formula, case, method, remark, result
"Pca2₁ ZrO₂ with 6.25% Cd on cation sites, compensated by vacancies on 3.12% of O sites", "stress-free, one Zr₃₀Cd₂O₆₂ SQS, homogeneous ferroelectric reversal along the tetragonal-mediated path", DFT (LDA), not checked against measurements, "switching barrier 26.9 meV per formula unit; energy of the reversed state relative to the start, with the dopants left in place 22.4 meV per formula unit; spontaneous polarization (half the charge switched along c) 46.8 μC/cm²"
"Hf₀.₅Zr₀.₅O₂ (polar orthorhombic, Pca2_1) co-doped with La on 3.12% and Sc on 3.12% of cation sites, with charge-compensating vacancies on 1.56% of the O sublattice", "fully relaxed, one Hf₁₅Zr₁₅LaScO₆₃ SQS, uniform shift-across (SA) switching path through Pbcm, O passing through the cation planes", DFT (LDA), not checked against measurements, "switching barrier 142.1 meV per formula unit; energy of the reversed state relative to the start, with the dopants left in place -1.3 meV per formula unit; spontaneous polarization (half the charge switched along c) 65.8 μC/cm²"
"o-Hf₀.₅Zr₀.₅O₂ (Pca2₁, polar)", "zero stress, single Hf₁₆Zr₁₆O₆₄ SQS cell, homogeneous polarization switching with polar and spacer layers interchanged", DFT (PBEsol), not checked against measurements; another path to the same state is lower, switching barrier 97.3 meV per formula unit
wz-Al₀.₇₅Sc₀.₂₅N with a cation-site B concentration of 12.5%, "stress-free, one Al₃₀Sc₁₂B₆N₄₈ SQS, most favourable unconstrained ferroelectric reversal path identified in a cell of 48 f.u.", r2SCAN+rVV10, not checked against measurements, switching barrier 44.5 meV per formula unit